First-principles data

Within r2SCAN, FeRh2Ir2 (space group Immm) is found to have a mean Bader basin volume V_Bader of Fe of 9.5 Å^3, a mean Bader basin volume V_Bader of Rh of 13.5 Å^3 and a mean Bader basin volume V_Bader of Ir of 15.9 Å^3.
AcGeRuO6 (space group P-31c) was studied in r2SCAN, where its mean Bader basin volume V_Bader of Ac equals 22.4 Å^3, its mean Bader basin volume V_Bader of Ge equals 6.1 Å^3, its mean Bader basin volume V_Bader of Ru equals 9.9 Å^3 and its mean Bader basin volume V_Bader of O equals 13.9 Å^3.